First-principles data

F occupying the oxygen site in underdense a-InGaZnO4 (ρ = 5.53 g cm⁻³), on a threefold-coordinated O site with Ga (1.81, 1.90 Å) and In (2.14 Å) neighbors in the pristine host by HSE06 (relaxed in HSE06) (remark: a learned potential made the glass; not checked against measurements; one site in one model) => energy of reaction of ½F2 with the oxygen vacancy of charge 0 to give a filled site of charge +1 (Fermi level at the bottom of the conduction band, negative if energetically favourable) -4.42 eV, energy of reaction of ½F2 with the oxygen vacancy of charge +2 to give a filled site of charge +1 (Fermi level at the bottom of the conduction band, negative if energetically favourable) -4.19 eV
a-SiO2 (4.1 OH/nm²), reaction [C2H3O2]* + MoO2Br2 → Br* + [C2H3O2]MoO2Br at a full inhibitor layer of acetic acid (bound by AcOH + OH* → C2H3O2* + H2O; 3.4 per nm²), surface cell area 1.45 nm², p = 10 Pa by transition-state theory on optB88-vdW//r2SCAN+rVV10 (remark: not checked against measurements; a higher saddle may lie on the way; an unconfirmed saddle; one patch of a glass that a learned potential made; the by-product is still bonded; the slab has a lower form; with estimated vibrations) => log10 of the site-normalised net rate (s⁻¹) at 250 °C, parallel reactions not considered -9.4, log10 of the site-normalised net rate (s⁻¹) at 400 °C, parallel reactions not considered -7.5, log10 of the site-normalised net rate (s⁻¹) at 550 °C, parallel reactions not considered -6.3
NbNiP2 in Pnma, no. 62, relaxed using the r2SCAN functional, b the shortest axis and c the longest by r2SCAN => ballistic-limit conductance per cross-sectional area, current crossing the (111) plane 0.299 ×10¹⁵ S/m²
complexation of aqueous WO2(OH)2(H2O)2 by C2H6O2 to form WO2(C2H5O2)(OH)(H2O) plus 2 H2O, ligand, in any protonation state: ethylene glycol by PBE0-D3(BJ)/SMD//B3LYP-D4 with no outer waters (remark: not checked against measurements, and ωB97M-V/SMD's mean absolute error on binding constants is 8.1 log units) => common logarithm of the reaction equilibrium constant at 25 °C 3.3
the (31-43) twin boundary in hcp Ru by PBEsol (remark: the same calculation in r2SCAN missed its lab check) => grain boundary energy 2.198 J/m^2
intermediate in the gas-phase ligand-exchange reaction ZrF4 + AlI3 → ZrF3I + AlFI2, on the singlet surface but off the reaction path, with the old bonds as well as the new by ωB97X-D3(BJ) => r_Zr–F (bond cleaved in the reaction) 2.24 angstrom, Mayer bond order (MBO) of the Zr–F bond cleaved during the reaction 0.30, r_Al–I (bond cleaved in the reaction) 2.53 angstrom, Mayer bond order (MBO) of the Al–I bond cleaved during the reaction 0.87, Zr–I distance (bond formed in the reaction) 3.05 angstrom, Mayer bond order of the new Zr–I bond made by the reaction 0.44
gaseous Ir(Me-amd)(cod)⁺, doublet, cation of: (1,5-cyclooctadiene)(N,N'-dimethylacetamidinato)iridium by ωB97X-D3(BJ) => distance from the iridium centre to a ligand nitrogen atom 2.033 angstrom, distance from the iridium centre to a ligand carbon atom 2.164 angstrom, angle subtended at Ir by two N atoms 64 deg, N-Ir-cod angle 148 degrees
Be substituting for B in free-standing single-layer h-BN by HSE06 => stable charge state at midgap Fermi level -1 e, stable charge state, max. 0.00 e, minimum stable defect charge q_min -1 e